Simulation summary

According to r2SCAN+rVV10, the reaction BH3(g) + Cl* → BH2* + HCl(g) (exchange with a surface group; the two bonds swap partners) at a surface Si atom on Cl-covered Si(001)-2×1 (2.36 nm² cell) has a TS bond length of the new B-Si bond of 2.18 Å, a TS bond length of the new H-Cl bond of 1.71 Å, a saddle-point distance R(B···H) of the bond broken in the reaction of 1.52 Å, a saddle-point distance R(Si···Cl) of the bond broken in the reaction of 2.87 Å and a lower limit on νi of the TS imaginary mode of 880 cm-1.